With harmonic transition-state theory on optB88-vdW//rev-vdW-DF2, we obtain for the decomposition of surface-bound Si2H6 to surface-bound SiH3SiH2 and H on Mo(110) with 2.7 coadsorbed N(CH3)2 per nm² (periodic surface cell of 1.12 square nanometres) (remark: the same calculation in rev-vdW-DF2 missed its lab check on clean surfaces' barriers; the layer rearranges into a higher form than its reference, and a lower one may exist; an adsorbate has partly split; an adsorbed state may be short-lived; no saddle was found on the path; may be too fast, as any rise to the separated fragments isn't counted; a reactant or product has no intact minimum; further bonds break past the saddle) a log10(k_rev/s⁻¹) at 300 °C, per site at unit coverages of -12.9.
With ωB97M-V without VV10//ωB97X-D3(BJ), we obtain for gaseous Ge(OMe)4 (name: tetramethoxygermane) a net dipole moment of 0.02 D.